Computed values

With PBE0@PBE, we obtain for an ultrathin sheet of Ag1 Br4 Sb1 (P2/m, #10) (1-layer slab) a computed band-gap energy of 3.45 eV.
With SCAN, we obtain for Bi2 Cd1 O6 (Pmn2_1, #31) (remark: doubtful: the gap is so narrow that the bands may be inverted) an electron band mass of 0.39 m0.
With PET-OMat-S (machine-learned potential), we obtain for ordered Cd0.75Hg0.25Se (P-43m, #215) a ΔEf of -0.51 eV per atom.
With GGA-PBEsol, we obtain for the (010) surface of InSb (Pmmn) (14.6 Å film) (remark: doubtful: it includes the strain energy of another functional's geometry) an E_surf of 0.46 J m⁻².
Calculations on the (110) facet of NaCl-type indium phosphide (9.8 Å thin film) with GGA-PBEsol yield a mean density of states in a window of roughly ±0.2 eV centred on EF of 0.544 states/eV per atom.
With DFT-LDA, we obtain for the (110) surface of ZrTaC2 (P4/mmm) (9.2 Å film) a work function φ of 3.81 eV.
With HSE06+D3(BJ), we obtain for Gd1 In1 N2 (R-3m, #166) a total magnetic moment per atom of 1.75 μB/atom.
With PET-OMAD-S (machine-learned potential), we obtain for Br on the Se site (Br_Se) in Cu4 O1 Se1 (P-43m, #215) (substitution level 1/4) a substitution energy E_sub of 1.27 eV.
With GGA-PBE, we obtain for the (010) facet of Ga2 In1 Sb3 (Imm2, #44) (6.7 Å thin film) an E_surf of 0.44 J m⁻².
Calculations on Al4 As2 Ga1 Sb3 (Cm, #8) with GGA-PBEsol yield a cell volume per atom of 26.5 Å³ per atom.
Calculations on the (11-20) facet of C2 Si1 W1 (P3m1, #156) (7.7 Å thin film) with GGA-PBE (remark: doubtful: the gap is so narrow that the bands may be crossed or inverted) yield a computed Eg (direct) of 0.228 eV.
Calculations on CrF3 (R-3c) with DFT-LDA yield a largest atomic spin magnetic moment of 2.372 μB. In experiments on it, the ordered moment is 3 μB (for Cr, 4.2 K).
With DFT-LDA, we obtain for Bi on the Se site (Bi_Se) in lead selenide (Cmcm, #63) (substitution level 1/12) a substitution energy E_sub of 1.86 eV.
With DFT-LDA, we obtain for an ultrathin sheet of Ag1 Cl1 O4 Pb4 (P4/n, #85) (2L) a CBM depth below vacuum of 3.34 eV.
With PET-OMat-S (machine-learned potential), we obtain for the (11-20) facet of strontium subnitride (R-3m, #166) (3.8 Å thin film) an E_surf of 0.30 J m⁻².
With MS2, we obtain for an ultrathin sheet of Re1 S1 Te1 (P6_3mc, #186) (1-layer slab) a mean density of states in a window of roughly ±0.2 eV centred on EF of 0.736 states/eV per atom.